Compound & Symmetry & Case & Functional & Density of states within about 0.2 eV of the Fermi level [states/eV per atom] \\
\hline
LaAlSi2 (11-20) surface & P-3m1, trigonal & 10.4 Å thin film & GGA-PBEsol & 0.356 \\
CeRu2P2 (100) surface & I4/mmm, tetragonal & 4.0 Å thin film & r2SCAN+SOC & 0.997 \\
Sc2SnN (11-20) surface & R-3m, rhombohedral & 6.5 Å thin film & r2SCAN+D3(BJ) & 0.590 \\
Au2AgInSb (11-20) surface & P3m1, trigonal & 8.6 Å thin film & HSE & 0.253 \\